DFT results

TiWMn2 (Fm-3m, #225), compare: elements by GGA-PBEsol => band gap calculated with the PBEsol functional 0.00 eV
Co2AlSi3 (Pn-3m, #224) by r²SCAN => total magnetic moment per atom 0.00 Bohr magnetons per atom
RbCeSnSe4 (P4/nbm, #125) by r²SCAN (remark: the magnetic order is undecided) => total magnetic moment per atom 0.14 Bohr magnetons per atom
Co2NbAl (Cmcm, #63) by r²SCAN => crystallographic density D_x 7.49 g/cm^3, decomposition energy ΔE_d (compound minus competing phases) 103 meV atom⁻¹, crystal binding energy relative to isolated atoms 5.22 eV per atom, density of states at the Fermi energy 0.34 per eV per atom
Ti7Hg3C6 (P-3m1, #164) by r²SCAN => E_f -0.78 eV per atom
Al13O20 (C2/m, #12), temperature: 1600 by PET-OMat, by classical dynamics => mean α_L (300–1600 K) from uMLIP molecular dynamics 9.3 ppm/K
Hf3TaNi4GaSn3 (P-42m) by HSE => theoretical direct gap E_g^dir 0.61 eV, theoretical band gap in the presence of spin-orbit coupling 0.55 eV
MoIr2Pt6(0001) slab (P-31m, #162) by r²SCAN => surface energy 1.57 J/m2
Zn2In2Te5 (C2, #5), H interstitial (H_{i}) by the study of a defect (r2SCAN+rVV10, against HSE06's band edges) => mid-gap defect formation energy in the most favourable chemical-potential limit 1.67 eV
Pt2AlGe (Pmc21) by r²SCAN => volume per atom 15.9 A^3/atom
Gd4Si3O12 (R3, #146) by r2SCAN+U ΔSCF, scaled to measurement => position of the lowest-energy 4f-5d absorption band of trivalent cerium 3.78 eV, 5d-to-4f radiative transition energy of trivalent cerium 3.46 eV
Sr2PbAl2O3 (R32, #155) by r2SCANh => theoretical direct gap E_g^dir 1.99 eV, theoretical band gap in the presence of spin-orbit coupling 1.66 eV, crystallographic density D_x 5.06 g/cm^3, decomposition energy ΔE_d (compound minus competing phases) 104 meV atom⁻¹